Crystal  Symmetry  Functional  Remark  Formation energy [eV/atom]
Sc4S2TeSeH4  C2/m  PET-OMAD-S (machine-learned potential)  -  -1.27
LiInSe2  I41/amd  PBEsol  -  -0.77
Li2MgCdAs2  P-4m2  PBEsol  -  -0.60
Al2CN2O2  P63/mmc  SevenNet-l3i5 (machine-learned potential)  -  -1.58
SrLaAg2Sb2  P-3m1  SevenNet-l3i5 (machine-learned potential)  -  -0.79
K2TaRuO6  Fm-3m  HSE06  not the ground state; doubtful: it includes the strain energy of another functional's geometry  -1.98
MoRu3RhAl3  Amm2  OFR2  -  -0.61
KInSe  Cmcm  optB86b-vdW  -  -0.63
CdPbF6  R-3  SevenNet-l3i5 (machine-learned potential)  -  -1.91
PdSnS2  R-3m  SG4  -  -0.34
Ag2WSe4  I-42m  LDA  -  -0.14
Al3BP4  Amm2  PBEsol  -  -0.35
Sn2PtS4Se2  P3m1  rVV10  -  -0.42
In2BiSe  R-3m  PET-MAD-S 1.6 (machine-learned potential)  -  -0.23
K3TaSe3S  Cm  PET-OMAD-S (machine-learned potential)  -  -1.10
AgGePSe  R3m  PET-OMat-S (machine-learned potential)  -  -0.05
CaHfGa  P4/nmm  r2SCAN  -  -0.31
MgY2ZrN4  I-42m  PBEsol  -  -1.39
BaTa2O6  P4/mmm  r2SCAN  -  -3.23
Zn5Ge  C2/m  PET-OMat-S (machine-learned potential)  -  0.07
Al5As4Sb  Imm2  vdW-DF3-opt2  -  -0.44
Ga4PAs2Sb  I-4  HSE06  -  -0.39
Co2NiPt2Cu  I4/mmm  PET-OMat-S (machine-learned potential)  -  -0.08
KRbAgRhF6  F-43m  r²SCAN+D3(BJ)  -  -2.26